DFT results

At the PBE level, Hf3CN2 (I4/mmm) shows a lowest Γ-point phonon frequency excluding acoustic modes (imaginary reported as negative) of 126.1 1/cm.
At the PET-OMAD-S+D3(BJ) (machine-learned potential) level, Cd<sub>3</sub>Hg<sub>2</sub>SeTe<sub>4</sub> (I-4m2, tetragonal) shows a lowest Γ-point phonon frequency excluding acoustic modes (imaginary reported as negative) of 11.46 1/cm.
At the PET-OMAD-S+D3(BJ) (machine-learned potential) level, InGaS2 (R3m) shows a lowest Γ-point phonon frequency excluding acoustic modes (imaginary reported as negative) of 44.89 1/cm.
According to PET-MAD-S 1.6 (machine-learned potential), Nb<sub>2</sub>SC (Imm2, orthorhombic) has a lowest Γ-point phonon frequency excluding acoustic modes (imaginary reported as negative) of 157.8 1/cm.
At the PET-OMAD-S (machine-learned potential) level, Bi2Sb2S3Te3 (Cm) shows a lowest Γ-point phonon frequency excluding acoustic modes (imaginary reported as negative) of -34.21 1/cm.
At the PET-OMAD-S (machine-learned potential) level, Ta2NbC3 (P-3m1) shows a lowest Γ-point phonon frequency excluding acoustic modes (imaginary reported as negative) of 87.52 1/cm.
At the PBE level, Mn<sub>3</sub>Zn<sub>2</sub>Al (P4/mmm, tetragonal) shows a lowest Γ-point phonon frequency excluding acoustic modes (imaginary reported as negative) of 110.1 1/cm.
According to MACE-MPA-0 (machine-learned potential), ZnSnCTe (R3m, rhombohedral) has a lowest Γ-point phonon frequency excluding acoustic modes (imaginary reported as negative) of 48.49 1/cm.
At the MACE-MPA-0 (machine-learned potential) level, NiAuCu<sub>2</sub>In<sub>2</sub> (P3m1, trigonal) shows a lowest Γ-point phonon frequency excluding acoustic modes (imaginary reported as negative) of 57.30 1/cm.
At the MACE-MPA-0+D3(BJ) (machine-learned potential) level, BiSbSTe2 (R3m) shows a lowest Γ-point phonon frequency excluding acoustic modes (imaginary reported as negative) of 51.57 1/cm.
According to EAM (force field), TiMoAl6 (C2/m) (remark: doubtful: it relaxed to a cell whose proportions differ from the given one's by over 8%) has a lowest Γ-point phonon frequency excluding acoustic modes (imaginary reported as negative) of 76.01 1/cm.
At the PET-MAD-S 1.6 (machine-learned potential) level, PtAu<sub>2</sub>Cu<sub>9</sub> (P-3m1, trigonal) shows a lowest Γ-point phonon frequency excluding acoustic modes (imaginary reported as negative) of 69.33 1/cm.
At the PET-OMat-S (machine-learned potential) level, TiIrSi<sub>2</sub> (Pmc2<sub>1</sub>, orthorhombic) shows a lowest Γ-point phonon frequency excluding acoustic modes (imaginary reported as negative) of 67.91 1/cm.
At the MACE-MPA-0 (machine-learned potential) level, ScTaGe<sub>4</sub> (F222, orthorhombic) shows a lowest Γ-point phonon frequency excluding acoustic modes (imaginary reported as negative) of 77.25 1/cm.
At the PET-OMat-S (machine-learned potential) level, FeCo<sub>4</sub> (Immm, orthorhombic) shows a lowest Γ-point phonon frequency excluding acoustic modes (imaginary reported as negative) of 106.4 1/cm.
According to PET-MAD-S 1.6 (machine-learned potential), WMoGe<sub>2</sub>Si<sub>2</sub> (C2/m, monoclinic) has a lowest Γ-point phonon frequency excluding acoustic modes (imaginary reported as negative) of 146.3 1/cm.
According to PET-MAD-S 1.6+D3(BJ) (machine-learned potential), BiSb3S3Te3 (Cm) has a lowest Γ-point phonon frequency excluding acoustic modes (imaginary reported as negative) of 22.31 1/cm.
At the SevenNet-l3i5 (machine-learned potential) level, ZnSiN<sub>2</sub> (R3m, rhombohedral) shows a lowest Γ-point phonon frequency excluding acoustic modes (imaginary reported as negative) of 167.4 1/cm.
According to MACE-MPA-0 (machine-learned potential), Sc5InN6 (Cmmm) has a lowest Γ-point phonon frequency excluding acoustic modes (imaginary reported as negative) of 152.3 1/cm.
According to PET-MAD-S 1.6 (machine-learned potential), HfTi2N3 (I4/mmm) has a lowest Γ-point phonon frequency excluding acoustic modes (imaginary reported as negative) of 132.3 1/cm.
According to optB86b-vdW, C (R-3m, rhombohedral) has a lowest Γ-point phonon frequency excluding acoustic modes (imaginary reported as negative) of 21.28 1/cm.
According to PET-MAD-S 1.6 (machine-learned potential), WGeSi (I4mm, tetragonal) has a lowest Γ-point phonon frequency excluding acoustic modes (imaginary reported as negative) of 188.3 1/cm.
According to LDA, ScFeCl<sub>6</sub> (R3, rhombohedral) has a lowest Γ-point phonon frequency excluding acoustic modes (imaginary reported as negative) of 84.08 1/cm.
At the rev-vdW-DF2 level, MgSn<sub>3</sub>O<sub>4</sub> (I4mm, tetragonal) shows a lowest Γ-point phonon frequency excluding acoustic modes (imaginary reported as negative) of 88.86 1/cm.